First-principles data

DFT-r2SCAN run on Na2ZrF6 [P21/c] finished: Zr 4d orbital occupancy per atom = 1.5, barycentre of the filled part of the Zr 4d band referenced to the valence band edge Ev = -2.61 eV, F 2p orbital occupancy per atom = 5.6, barycentre of the filled part of the F 2p band referenced to the valence band edge Ev = -1.40 eV
DFT-r2SCAN run on Cu3TaTeSe2S [Cm] finished: m*h (19° off [101]) = 0.58 m_e, b-axis hole effective mass = 0.77 m_e, effective hole mass mh parallel to [10−1] = 0.85 m_e
r2SCAN+rVV10 run on orthorhombic RbLiLa₂S₄ [Cmcm] finished: avg. Bader charge (Rb) = 0.82 e, avg. Bader charge (Li) = 0.87 e, avg. Bader charge (La) = 1.91 e, avg. Bader charge (S) = -1.38 e
r2SCAN+rVV10 run on monoclinic La₆SiP₂Se₃ [C2/m] finished: occupied P 3p band center relative to the Fermi level = -2.52 eV, Se 4p orbital occupancy per atom = 4.5, occupied Se 4p band center relative to the Fermi level = -3.99 eV
DFT-r2SCAN run on rhombohedral BaIr₆In₁₂ [R-3m] finished: C_abs/V of a small sphere in water (400–700 nm) = 18 μm²/μm³, C_abs/V of a small sphere in water (700–1350 nm) = 6.7 μm²/μm³
r2SCAN+U run on orthorhombic CaLaCr₂O₆ [Pmn2₁] finished: electron effective mass = 1.90 m_e
r2SCAN+rVV10 run on C6H10CuN8O6 [P-1] finished: local magnetic moment on Cu = 0.64 Bohr magnetons
DFT-r2SCAN run on monoclinic YZn₁₁Ga [C2/m] finished: shortest Zn–Zn distance = 2.52 Å, Zn–Ga nearest-neighbor distance = 2.58 Å, Y–Zn nearest-neighbor distance = 3.11 Å
r2SCAN+rVV10 run on orthorhombic C₇H₄BrF₂NO [P2₁2₁2₁] finished: energy offset between the first and second valence bands = 0.00 eV
DFT-r2SCAN run on ScNiB2 [Pnma] finished: shortest B–B distance = 1.74 Å, Ni–B nearest-neighbor distance = 2.10 Å, Sc–B nearest-neighbor distance = 2.55 Å
r2SCAN+U+rVV10 run on rhombohedral Tl₆CoCl₈ [R-3m] finished: depth of the other spin channel's band edge below the valence band maximum = 0.11 eV, spin splitting between the conduction band edges = 0.11 eV
r2SCAN+U run on rhombohedral BaV(SO₄)₂ [R-3] finished: avg. Bader charge (Ba) = 1.71 e, avg. Bader charge (V) = 1.63 e, avg. Bader charge (S) = 4.07 e, avg. Bader charge (O) = -1.44 e
DFT-r2SCAN run on tetragonal HfTiCu₂Ge₄ [P4mm] finished: optical reflectivity R at 450 nm = 51 %, optical reflectivity R at 550 nm = 56 %, optical reflectivity R at 633 nm = 54 %, optical reflectivity R at 650 nm = 54 %
DFT-r2SCAN run on orthorhombic Ta₂PtAl [Immm] finished: bulk modulus B0 = 204 GPa
DFT-HSE06 run on Sr2ZnSbO6 [I4/m] finished: calculated bandgap = 0.20 eV
DFT-r2SCAN run on tetragonal Zr₂Ni₂Pd₂InAl [P-4m2] finished: Zr 4d orbital occupancy per atom = 3.0, occupied Zr 4d band center relative to the Fermi level = -2.76 eV, Ni 3d orbital occupancy per atom = 8.9, occupied Ni 3d band center relative to the Fermi level = -1.83 eV, Pd 4d orbital occupancy per atom = 9.2, occupied Pd 4d band center relative to the Fermi level = -3.92 eV
DFT-r2SCAN run on rhombohedral BiCd₂ZrO₆ [R3] finished: heat of formation = -1.89 eV/atom
DFT-r2SCAN run on cubic PdSbF₆ [Fm-3m] finished: Re(ε) at 633 nm = 0.78, ε2 at 633 nm = 0.49
r2SCAN+rVV10 run on tetragonal BiOI [P4/nmm] finished: electron effective mass for density of states calculations = 0.76 m_e, effective conduction band density of states (300 K) = 1.7e+19 per cm³, energy separation between the two lowest conduction bands = 0.63 eV, hole effective mass mp* = 0.75 m_e, density of states effective mass of holes = 3.7 m_e, hole effective density of states (Nv) at 300 K = 1.8e+20 per cm³
DFT-r2SCAN run on rhombohedral RaTcF₆ [R-3m] finished: mh (∥ ab) = 13 m_e, mh* (∥ c) = 36 m_e
DFT-r2SCAN run on cubic Ti₆InSn [Pm-3] finished: d ln M/d ln V = 0.19, bulk modulus (K) = 112 GPa
DFT-HSE06 run on monoclinic NaSr₂TeO₆ [P2₁/c] finished: magnitude of the largest O magnetic moment within atomic spheres = 0.25 Bohr magnetons
r2SCAN+U run on tetragonal K₂MnCl₄·2H₂O [I-42m] finished: O–H nearest-neighbor distance = 0.97 Å, Mn–O nearest-neighbor distance = 2.18 Å, H–Cl nearest-neighbor distance = 2.29 Å, K–Cl nearest-neighbor distance = 3.29 Å
r2SCAN+rVV10 run on monoclinic PdSnS₃ [C2/m] finished: elastic tensor component C44 = 17.6 GPa, elastic tensor component C55 = 6.2 GPa, elastic tensor component C66 = 6.2 GPa, elastic tensor component C15 = -0.7 GPa, elastic tensor component C25 = -0.2 GPa, elastic tensor component C35 = 2.4 GPa
DFT-r2SCAN run on YTi4Ir5 [P4/mmm] finished: average Bader volume of Y = 14.4 Å^3, average Bader volume of Ti = 8.7 Å^3, average Bader volume of Ir = 22.0 Å^3
DFT-r2SCAN run on TiV2Al [F-43m] finished: heat of formation = -0.25 eV/atom
DFT-r2SCAN run on monoclinic CdHf(PO₄)₂ [C2/m] finished: P-site Vzz = -2.77 ×10²¹ V/m², asymmetry parameter η of the P EFG tensor = 0.05
r2SCAN+rVV10 run on monoclinic K₃CeY₂Se₆ [C2/m] finished: electron effective mass = 1.30 m_e
DFT-r2SCAN run on monoclinic CoRhTiSe₄ [Cm] finished: calculated bandgap = 0.19 eV
DFT-r2SCAN run on AcOsSi2 [P21/m] finished: unscreened Drude plasma frequency ħω_p = 3.29 eV, lowest unscreened intraband plasma energy over electric-field directions = 2.87 eV, lowest plasmon frequency = 14.71 eV, solar absorptance of an opaque sample = 53 %, luminous transmittance of a 10 nm thick film = 29 %, hyperbolic bandwidth = 0.00 eV
DFT-r2SCAN run on tetragonal Hf₂Pd₃Hg [P4mm] finished: volume per atom = 17.6 Å³/atom
DFT-r2SCAN run on tetragonal CaVNiP₂ [I-4m2] finished: abs(CQ) for V = 3.05 MHz, maximum vanadium nuclear quadrupole resonance (NQR) frequency = 0.654 MHz, Ni-site Vzz = 1.98 ×10²¹ V/m², asymmetry parameter η of the Ni EFG tensor = 0.00, abs(CQ) for Ni = 7.77 MHz, maximum nickel nuclear quadrupole resonance (NQR) frequency = 3.89 MHz